Calculated properties

1. single Y adatom on a free-standing pristine 1T-SnS$_{2}$ monolayer: rev-vdW-DF2 on r2SCAN+rVV10 geometries (remark: not checked against measurements; a lower path may be missing; a trap on the path costs more to leave) penetration barrier through the sheet from the landing site 1.80 eV
2. antipolar Pbca-ZrO$_{2}$ with 6.25% of the host cations replaced by yttrium and 1.56% of the oxygen sites left vacant to compensate, in-plane cell vectors of the polar phase's (111) plane scaled by -1% biaxial strain, own orientation of lowest energy, one special quasi-random Zr$_{30}$Y$_{2}$O$_{63}$ cell: r2SCAN+rVV10 (remark: not checked against measurements) calculated bandgap (counting any defect levels) 3.77 eV
3. the reaction SiH2SiH2* → 2 SiH2* on Si-terminated hexagonal MoSi2(10-11): harmonic transition-state theory on RPBE//rev-vdW-DF2 (remark: the saddle has no imaginary mode on a rigid slab) log₁₀ of the forward rate constant k$_{f}$ (s⁻¹) at 200 °C 10.3, log₁₀ of the forward rate constant k$_{f}$ (s⁻¹) at 300 °C 10.9, log₁₀ of the forward rate constant k$_{f}$ (s⁻¹) at 400 °C 11.2, log10 of the reverse rate coefficient in s⁻¹ per surface site at 300 °C, for unit coverages of the reacting species 6.9
4. NH$_{2}$- and NH-covered beta-phase Si$_{3}$N$_{4}$(0001) (6.0 and 6.0 per nm², respectively), In atom (bonded to 3 Cl, and to N of the surface) of intact adsorbed InCl3, surface coverage 0.67 nm⁻²: r2SCAN ΔSCF on r2SCAN+rVV10 geometries (remark: its lab check passed, but had no case like this; its calibration, in a metal, may not carry over) E$_{B}$(In 3d5/2) (adsorbate-free surface E$_{vac}$ = 0, calibrated to one experimental line) 449.72 eV
5. hydroxylated monoclinic ZrO2(-111), with 4.5 bridging OH per nm², HfCl4 adsorbed on a full inhibitor layer of butanal (bound by butanal + H* → C4H9O*; 3.0 per nm²), 1.33 nm² cell: r2SCAN+rVV10 closest approach of the molecule's Cl to any surface Zr atom 2.64 Å, d$_{min}$(Hf_molecule–O_inhibitor) 2.26 Å, closest approach of the molecule's Hf to any surface O atom 2.09 Å, h(Hf) of the precursor above the uppermost heavy atom of the unperturbed layer -2.3 Å, Bader net charge of the adsorbate -0.10 e
6. bare m-HfO$_{2}$($\bar{1}$11) surface, F atom (bonded to S, and to Hf of the surface) of intact adsorbed SF6, surface coverage 0.76 nm⁻²: PBEsol ΔSCF on r2SCAN+rVV10 geometries (remark: not checked against measurements; less sure, as electrons probably drifted into a level that the hole pulls down) chemical shift ΔE$_{b}$ of the fluorine 1s binding energy relative to fluorine bonded to sulfur in SF$_{6}$ vapour -0.83 eV
7. monoclinic (P21/c) HfO2 with Al on 3.12% of the cation sites, Gd on 3.12% of the cation sites and compensating vacancies on 1.56% of the O sites, stress-free, one quasi-random Hf30AlGdO63 cell: HSE06 on r2SCAN+rVV10 geometries (remark: not checked against measurements; 4f levels left out) highest occupied level relative to that of the polar Pca2_1 phase, aligned at the anions -0.02 eV, lowest unoccupied level relative to that of the polar Pca21 phase, aligned at the anions 0.18 eV
8. 4L-MoS$_{2}$ with stacking order AbA-BaB-AcA-CaC, stacking order: bottom → top, anions: uppercase: HSE06 on r2SCAN+rVV10 geometries (remark: not checked against measurements) valence-band maximum (VBM) at Γ vs. vacuum above the slab -5.806 eV, proportion of the valence-band-edge state localised in layer 1 from the bottom 7 %, proportion of the valence-band-edge state localised in layer 2 from the bottom 34 %, proportion of the valence-band-edge state localised in layer 3 from the bottom 46 %, proportion of the valence-band-edge state localised in layer 4 from the bottom 13 %, conduction band minimum at K relative to the top vacuum level -4.266 eV
9. the 180° domain wall on (100) in tetragonal BaTiO3, with a and b clamped to SrTiO3: r2SCAN+rVV10 ⟨d(Ti)⟩ in the domain interior 2.001 Å, ⟨d(Ba)⟩ in the domain interior 2.825 Å, d$_{mean}$(Ti) at the domain wall 2.001 Å, d$_{mean}$(Ba) at the domain wall 2.824 Å, mean Ba bond length at the transition state for domain-wall motion 2.823 Å, mean Ti bond length at the transition state for domain-wall motion 1.993 Å
10. W(110) (clean surface), reaction [S]* + MoCl5 → Cl* + [S]MoCl4* at a full inhibitor layer of benzenethiol (bound by PhSH → C6H5* + S* + ½ H2; 2.0 per nm²), 1.48 nm² supercell, gas pressure 10 Pa: transition-state theory on optB88-vdW//r2SCAN+rVV10 (remark: not checked against measurements; from a constrained structure, not a true saddle; the product can fall back, so it assumes a further step that takes 1 s; with estimated vibrations) log10 of the site-normalised net rate (s⁻¹) at 250 °C, parallel reactions not considered 2.2, log10 of the site-normalised net rate (s⁻¹) at 400 °C, parallel reactions not considered 0.0, log10 of the site-normalised net rate (s⁻¹) at 550 °C, parallel reactions not considered -2.7
11. F⁺ fragment ion production via e⁻ + C$_{2}$F$_{5}$Br → CF$_{3}$CFBr + F⁺ + 2e⁻ in the gas phase, parent molecule: bromopentafluoroethane: r2SCAN-D4//ωB97X-D3(BJ) thermodynamic threshold energy at 0 K 22.33 eV
12. In at the Sn site of monolayer SnS in its puckered, phosphorene-type phase (free-standing): HSE06 hybrid DFT q$_{max}$ (stable charge states) 1 e, smallest stable q (signed) -1 e
13. Cu$_{2}$O(100) surface bearing 5.6 bridging OH groups per nm², representing the native oxide of copper, MoCl5 adsorbed, A = 1.43 nm² per cell: HSE06-D3(BJ)//r2SCAN+rVV10 (remark: not checked against measurements; an electron probably moves on adsorption; includes a rearrangement of the surface; its electronic state is in doubt) adsorption energy of the intact molecule, negative when bound -2.59 eV
14. the aqueous cleavage of the Hf-O bond of Hf(OH)3-OTi(OH)3 (a cluster model of doped or mixed HfO2) by HF with H3O⁺, 3 further explicit waters, etchant at 1 mol/L, its parts already together, a path on which the metal first binds the new group: LC-ωPBE-D3(BJ)/SMD//B3LYP-D4 (remark: this method missed its lab check; rough, as its top isn't a saddle; the metal has fewer neighbors than in many solids, so may react far more easily than its film; the metal may hold too few waters; ωB97M-V's barriers on metals are below measured ones; forms with a further bridge, which can be much lower, were left out) effective activation Gibbs energy at 25 °C (maximum rise above the lowest preceding minimum, reactants included) 67.9 kJ/mol, base-10 logarithm of the per-bond Eyring rate in s⁻¹ at 25 °C and a pre-associated etchant concentration of 1 mol L⁻¹ 0.9
15. AlSc (#221), Cl interstitial: DFT (PBEsol) (remark: not checked against measurements) relative formation energy of Cl (most stable site = 0) under extreme Sc-rich conditions, at which a native defect forms at no energy cost 1.47 eV, relative formation energy of Cl (most stable site = 0) under extreme Al-rich conditions, at which a native defect forms at no energy cost 0.54 eV, ΔE$_{f}$ relative to the most stable Cl site (midpoint chemical potentials) 0.99 eV
16. second transition state in the aqueous cleavage of the Si-O bond of Si(CH3)3-OSi(CH3)3 by OH⁻, 3 further explicit waters, etchant at 1 mol/L, associative path; at this point: Si-O breaks: ωB97M-V/SMD//B3LYP-D4 Si(central)–O(leaving) Wiberg index 0.24, net atomic charge of the silicon centre from intrinsic atomic orbitals 1.52 e, leaving-oxygen IAO charge -0.99 e
17. gaseous InHMeCl, name: chlorohydrido(methyl)indium: ωB97M-V//ωB97X-D3(BJ) energy change on structural relaxation of the cation after vertical ionization -0.87 eV, energy change of the anion on relaxation from the neutral geometry -0.78 eV
18. clean C54-TiSi$_{2}$(001) slab, surface Ti atom (bonded to 5 Si, and to Cl of the adsorbate; 0.1 Å above the adsorbate-free surface's top heavy atom) beside adsorbed atomic Cl, surface coverage 0.64 nm⁻²: RPBE ΔSCF on r2SCAN+rVV10 geometries (remark: its lab check passed, but had no case like this; the thin slab distorts; the surface is metastable, as it has a lower form; includes a rearrangement of the slab; a bond of the surface opens) XPS chemical shift of Ti 2p3/2 from the substrate component 0.72 eV
19. amorphous SiO$_{2}$ surface with 4.1 OH groups per nm², band of the rock of CH3 bonded to N (mixed with the rock of CH3 bonded to C; the lower in wavenumber of 2 such; 4 modes per cell) at the reacting site after the step O-H* + O-Hf(NEtMe)3* → (O)2Hf(NEtMe)2* + HNEtMe (earlier: Hf(NEtMe)4 binds at O-H and loses NEtMe as HNEtMe), in-plane cell area of 1.5 nm²: rev-vdW-DF2 (remark: such values missed their lab check in r2SCAN+rVV10; one small patch, and a learned potential made the glass; the product may have lower forms) intensity-weighted band centre (harmonic) 1079 cm-1
20. gas-phase ion-pair formation e⁻ + ZrCpF3 → ZrF3⁺ + Cp⁻ + e⁻: r2SCAN-D4//ωB97X-D3(BJ) (remark: not checked against measurements) thermodynamic threshold energy at 0 K 10.18 eV
21. lone Ni atom on a free-standing 1H-MoS$_{2}$ sheet, one layer thick, with Re substituting for one Mo: HSE06+rVV10 on r2SCAN+rVV10 geometries (remark: not checked against measurements) penetration barrier through the sheet from the landing site 2.80 eV
22. BH$_{2}$Br(ads) → BH$_{2}$(ads) + Br(ads) on the Mo(111) surface: harmonic transition-state theory on optB88-vdW//rev-vdW-DF2 (remark: the same calculation in rev-vdW-DF2 missed its lab check on barriers; no saddle, as the path falls straight to the products; a reactant or product has no intact minimum) log10 of the reverse rate coefficient in s⁻¹ per surface site at 300 °C, for unit coverages of the reacting species -2.2
23. S adsorbed on clean Ni(100), coverage 1.0 nm⁻², surface area of 0.96 nm² per cell: r2SCAN+rVV10 pre-modification mean Bader charge of surface Ni that becomes bonded to 1 added S -0.01 e, mean net atomic charge (Bader) after modification, surface Ni with 1 added S neighbors 0.12 e, mean Ni–Ni back-bond length before modification, for back bonds that stay intact, surface Ni bonded to 1 of the added S 2.428 Å, mean Ni–Ni back-bond length after modification, intact back bonds of surface Ni bonded to 1 added S 2.464 Å
24. dissociative electron attachment to gas-phase SiHCl$_{2}$I yielding I⁻ and SiHCl$_{2}$: ωB97M-V//ωB97X-D3(BJ) (remark: not checked against measurements) thermodynamic threshold energy at 0 K 0.19 eV
25. non-crystalline In-Ga oxide of metal composition In:Ga = 1:5, Ga atom (neighbours O at 1.95, 1.96, 1.98 and 1.99 Å; H at 1.72 Å; nearest metal Ga at 3.00 Å; 1.72 Å from the defect) at an O vacancy holding one H (charge +1; as H on metal; the missing O was bonded to 3 Ga; nearest metals Ga at 1.9 Å, Ga at 2.1 Å, Ga at 2.3 Å, In at 3.0 Å and Ga at 3.4 Å): HSE06 on r2SCAN geometries (remark: such values missed their lab check; a learned potential made the glass) gallium-71 quadrupolar coupling C_Q 17.3 MHz, asymmetry parameter of the nuclear quadrupole interaction 0.69
26. gaseous GeH4⁺, doublet, rearranged, cation of: germane: ωB97X-D3(BJ) shortest Ge–H distance 1.535 Å
27. gas-phase dissociative ionization e⁻ + Hf(NEtMe)4 → Hf(NEtMe)3 + NEtMe⁺ (rearranged) + 2 e⁻: B2GP-PLYP-D3(BJ)//ωB97X-D3(BJ) (remark: not checked against measurements) thermodynamic threshold energy at 0 K 9.38 eV
28. detachment of the CCHCHCHCH ring from Rh(cyclo[CCHCHCHCH])(C$_{2}$H$_{4}$)$_{2}$* on Rh(111), with the ring and Rh(C$_{2}$H$_{4}$)$_{2}$ both remaining adsorbed: harmonic transition-state theory on r2SCAN+rVV10//rev-vdW-DF2 (remark: the same calculation in rev-vdW-DF2 missed its lab check on barriers; the saddle has no imaginary mode on a rigid slab; the slab's lower magnetic state isn't used) log₁₀ of the forward rate constant k$_{f}$ (s⁻¹) at 200 °C 6.2, log₁₀ of the forward rate constant k$_{f}$ (s⁻¹) at 300 °C 7.4, log₁₀ of the forward rate constant k$_{f}$ (s⁻¹) at 400 °C 8.2, log10 of the reverse rate coefficient in s⁻¹ per surface site at 300 °C, for unit coverages of the reacting species 10.8
29. α-Al$_{2}$O$_{3}$ (#167), defect pair of a Ge-for-Al substitution and the H interstitial, charge -1, spin 1/2, about C3 symmetry, nucleus: O with 4 Al at 1.88 to 1.99 Å and 1 H at 2.05 Å, 3.1 Å from the atom with the most spin, mean of 3 alike: DD-PBE0 on HSE06 geometries isotropic hyperfine interaction with the oxygen-17 nucleus -6.52 MHz, ¹⁷O dipolar hyperfine coupling T (A∥ = a$_{iso}$ + 2T) -1.49 MHz, ¹⁷O nuclear quadrupole coupling e²Qq/h 2.72 MHz, net unpaired spin inside the atomic Voronoi polyhedron 0.008 electrons
30. substitutional F at the O site in low-density amorphous InGaZnO$_{4}$ (ρ = 5.24 g/cm³), in place of an O atom that had two Ga neighbors at 1.86 and 1.88 Å and one Zn neighbor at 2.04 Å: HSE06 (relaxed in HSE06) (remark: a learned potential made the glass; not checked against measurements; one site in one model) (1+/1-) level's depth below the conduction band minimum -0.64 eV
31. amorphous hydrogenated silicon carbide (a-SiC:H) containing 42 at.% hydrogen (Si$_{40}$C$_{44}$H$_{60}$ model), reaction Si-CH3 + HF → Si-F + CH4 of one molecule with one Si-CH3 bond, at a representative 1.88 Å Si–C bond, with the attacked Si coordinated by 4 C, and the leaving C by 3 H and 1 Si at 106°, 108° and 120° to that bond: rev-vdW-DF2 on r2SCAN+rVV10 geometries (remark: not checked against measurements; the glass is a bond-switching model) reactant complex energy with respect to the isolated molecule and the empty glass -0.27 eV
32. amorphous mixed oxide of indium, gallium and zinc in the atomic proportions 5:1:6, O atom (bonded to 1 In and 3 Zn; to 3 Zn without the defect; 3.70 Å from the defect) at interstitial H (charge +1; as a hydroxyl; nearest metals Zn at 2.5 Å, In at 2.6 Å, In at 2.7 Å, In at 3.1 Å and Ga at 3.2 Å): r2SCAN meta-GGA (remark: such values missed their lab check; a learned potential made the glass) electric quadrupole coupling constant C_Q of the O-17 nucleus 2.02 MHz, asymmetry parameter of the nuclear quadrupole interaction 0.26